Within r²SCAN, the (11-20) surface of Ta7Ru6B8 (P6/m) is found to have a specific surface energy of 3.20 J m⁻².
Within r²SCAN, garnet-type Li3Nd3W2O12 (110) is found to have a specific surface energy of 1.04 J m⁻².
Mo2Co3Si Laves phase (10-11) (no spin) was studied in PBEsol, where its specific surface energy equals 3.20 J m⁻².
Mn6Co5Ga (132) (Cmmm) was studied in r²SCAN, where its specific surface energy equals 2.15 J m⁻².
Zr4CoPd (211) (I422) was studied in r²SCAN, where its specific surface energy equals 1.70 J m⁻².
LaPt2Al2 (105) (I4/mmm) was studied in r²SCAN, where its specific surface energy equals 1.40 J m⁻².
Within r²SCAN, B2 FeCo (110) is found to have a specific surface energy of 2.67 J m⁻².
Within r²SCAN, Tb2MgGa2 (201) (P4/mbm) is found to have a specific surface energy of 1.13 J m⁻².
Within r²SCAN, PdCu5Ga2 (101) (Pbam) is found to have a specific surface energy of 1.47 J m⁻².
TiW (100) (Fd-3m) was studied in r²SCAN, where its specific surface energy equals 2.67 J m⁻².
Nb3AlC2 (0001) (P63/mmc) was studied in r²SCAN, where its specific surface energy equals 2.45 J m⁻².
Within r²SCAN, Ti4VSi3 (211) (I4/mcm) is found to have a specific surface energy of 2.34 J m⁻².
Within r²SCAN, the (110) surface of CaV2O6 (C2/m) is found to have a specific surface energy of 0.58 J m⁻².
Within r2SCAN+rVV10, CeAgZnAs2 (11-20) (P3m1) is found to have a specific surface energy of 0.95 J m⁻².
Within r²SCAN, the (111) surface of Hf2ZrAs (Cmcm) is found to have a specific surface energy of 2.05 J m⁻².
Within r²SCAN, CsTbZnSe3 (130) (Cmcm) is found to have a specific surface energy of 0.31 J m⁻².
ThMgAu2 (110) (Fm-3m) was studied in r²SCAN, where its specific surface energy equals 1.12 J m⁻².
Within r²SCAN, ordered GeTe0.5Se0.5 (21-34) (R-3m) is found to have a specific surface energy of 0.21 J m⁻².
Ta3Mo (112) (Immm) was studied in r²SCAN, where its specific surface energy equals 2.72 J m⁻².
Ag24Sb7AsS32 (010) (Cm) was studied in r²SCAN (remark: perhaps lowered by a distortion), where its specific surface energy equals 0.40 J m⁻².
Dy3InN (211) (Pm-3m) was studied in r²SCAN, where its specific surface energy equals 1.49 J m⁻².
Within r²SCAN, Rh5CdGa4 (105) (P4/mmm) is found to have a specific surface energy of 1.55 J m⁻².
Within r2SCAN+rVV10, Cs2HgF4 (110) (I4/mmm) is found to have a specific surface energy of 0.36 J m⁻².
Within r²SCAN, Nb2MoO8 (01-1) (P1) (remark: perhaps lowered by a distortion) is found to have a specific surface energy of 0.82 J m⁻².
Within r²SCAN, BiIn7Si8O28 (111) (C2) is found to have a specific surface energy of 1.03 J m⁻².
Ta7Nb8PbC16 (001) (P-1) was studied in r²SCAN, where its specific surface energy equals 1.24 J m⁻².
NiAsO3 (-121) (P1) was studied in r²SCAN, where its specific surface energy equals 0.83 J m⁻².
Hf5Zn3 (100) (P4/mmm) was studied in r²SCAN, where its specific surface energy equals 2.14 J m⁻².
Within r²SCAN, Fe3Co2Ga3 (0001) (R3m) is found to have a specific surface energy of 1.44 J m⁻².
Hf3Se2 (001) (I4/mmm) was studied in rev-vdW-DF2, where its specific surface energy equals 0.25 J m⁻².
Ta3Te4 (10-10) (P63/m) was studied in r2SCAN+rVV10, where its specific surface energy equals 0.65 J m⁻².
The (110) surface of BaSrBi3 (Pnna) was studied in r2SCAN+rVV10, where its specific surface energy equals 0.49 J m⁻².